{"formula": "CH3CH2CH2CH2(ads) → CH3CH2CH2CH(ads) + H(ads) on the Rh(111) surface", "xc": "optB88-vdW//rev-vdW-DF2", "remark": "the same calculation in rev-vdW-DF2 missed its lab check", "intrinsic activation energy of the surface step, from the adsorbed reactant [eV]": 0.46}
{"formula": "gas-phase reaction ReO3Et → ReO3H + C2H4", "xc": "transition-state theory on ωB97M-V//PBE0-D3(BJ)", "remark": "not checked against measurements", "log10 of the high-pressure-limit unimolecular rate constant k∞ in s⁻¹ at 200 °C": -16.9, "log10 of the high-pressure-limit unimolecular rate constant k∞ in s⁻¹ at 300 °C": -11.8, "log10 of the high-pressure-limit unimolecular rate constant k∞ in s⁻¹ at 400 °C": -8.1}
{"formula": "clean Mo(110) surface", "case": "MoOCl4 adsorbed on a full inhibitor layer of ethanol (bound by EtOH → C2H5O* + ½ H2; 5.9 per nm²), simulation cell cross-section 1.54 nm²", "xc": "transition-state theory on rev-vdW-DF2//r²SCAN+rVV10", "remark": "not checked against measurements; the adsorbed precursor is ionized, so this holds only at about one per cell; with estimated vibrations", "kB T² d ln k_des/dT for molecular desorption at 400 °C [eV]": 2.26, "250 °C rate constant for desorption as the intact molecule, as log10(k/s⁻¹)": -5.3, "400 °C rate constant for desorption as the intact molecule, as log10(k/s⁻¹)": -0.4, "550 °C rate constant for desorption as the intact molecule, as log10(k/s⁻¹)": 2.7}
{"formula": "Al(CH3)3 + BH3 → AlH(CH3)2 + BH2CH3 (gas-phase ligand exchange)", "xc": "ωB97X-D3(BJ)", "Al–H internuclear separation for the new bond in the first-listed product [angstrom]": 1.59, "Mayer bond order (MBO) of the newly formed Al–H bond in the first product": 0.94, "net atomic charge of Al in the first product by Hirshfeld partitioning [e]": 0.55, "new B–C bond length in the second product [angstrom]": 1.56, "Mayer bond order of the second product's new boron–carbon bond": 1.16, "Hirshfeld partial charge q(B) in the second product [e]": 0.18}
{"formula": "an O vacancy near the interface of monoclinic HfO2(001) on amorphous SiO2", "case": "2.2 Å into the amorphous SiO2 from interface 1, total charge 0, reaction: Si-Si + H2O → Si-OH + H-Si", "xc": "HISS", "remark": "one path at one site in one model; a route with other bond changes is lower; an end point may not be fully relaxed; not checked against measurements", "forward energy barrier [eV]": 1.70, "Ea,rev [eV]": 2.81}
{"formula": "elementary step SiCl2I* → SiCl2* + I* on the Ni-terminated (100) surface of δ-Ni2Si (axes b < a < c)", "xc": "harmonic transition-state theory on r²SCAN+rVV10//rev-vdW-DF2", "remark": "the same calculation in rev-vdW-DF2 missed its lab check on barriers; a bond is so stretched that an adsorbate may be little more than its pieces", "decadic logarithm of the forward rate coefficient in s⁻¹ at 200 °C": 9.9, "decadic logarithm of the forward rate coefficient in s⁻¹ at 300 °C": 10.4, "decadic logarithm of the forward rate coefficient in s⁻¹ at 400 °C": 10.8}
{"formula": "clean amorphous HfO2 surface", "case": "reaction Hf* + 4 Hacac(g) → Hf vacancy holding 4 H + Hf(acac)4(g) at a top Hf atom (originally bonded to 5 O), 1.19 nm^2 surface supercell", "xc": "ωB97M-V//r²SCAN+rVV10", "remark": "r2SCAN+rVV10 missed its lab check on which materials etch; one patch of a glass that a learned potential made", "net reaction energy per atom removed [eV]": -4.16}
{"formula": "Ti5Si3 (pentatitanium trisilicide)", "sg": "P63/mcm", "case": "Ru_Si", "xc": "PBEsol on r²SCAN geometries", "remark": "not checked against measurements", "heat of solution of ruthenium (references: bulk Ru and bulk Si) [eV]": 1.97}
{"formula": "baddeleyite (zirconium dioxide)", "case": "V_O–V_Zr pair, charge -1, spin 1/2, on the O site with 3 Zr at a mean 2.09 Å, about C1 symmetry, nucleus: Zr with 7 O at 2.02 to 2.29 Å, 2.15 Å from the atom with the most spin", "xc": "PBEsol on HSE06 geometries", "remark": "this charge is never the stable one; the isotropic part is numerically unsure by about 3 MHz; the isotropic part lacks core polarization", "⁹¹Zr Fermi contact term A_iso [MHz]": 11.4}
{"formula": "Ru(C2H5)Cl(CO)3 adsorbed on the Al-terminated RuAl(100) surface", "xc": "optB88-vdW//rev-vdW-DF2", "remark": "the same calculation in rev-vdW-DF2 missed its lab check; some starts fell apart, so it may be short-lived", "formation energy relative to Ru(s), CH4(g), H2O(g), HCl(g) and H2(g) [eV]": 3.77}
{"formula": "AuIn2", "sg": "Fm-3m", "case": "single-crystalline, specularity parameter p = 0, average over crystal orientations", "xc": "r²SCAN + a Boltzmann size-effect model", "remark": "not checked against measurements; its bulk resistivity comes from a calculation that missed its lab check", "line resistivity at 295 K (5 nm CD, aspect ratio 1) [μΩ-cm]": 29.6, "line resistivity at 295 K (10 nm CD, aspect ratio 1) [μΩ-cm]": 18.7, "line resistivity at 295 K (20 nm CD, aspect ratio 1) [μΩ-cm]": 13.1, "line resistivity at 295 K (50 nm CD, aspect ratio 1) [μΩ-cm]": 9.71}
{"formula": "alpha-quartz silicon dioxide", "sg": "P3221", "case": "B_Si–Sn_Si pair, charge 0, spin 1/2, about C1 symmetry, nucleus: O with 1 B at 1.50 Å and 1 Sn at 1.97 Å, with the most spin", "xc": "r²SCAN on HSE06 geometries", "remark": "the sign means little, as η is near 1", "¹⁷O quadrupole coupling constant [MHz]": 6.79}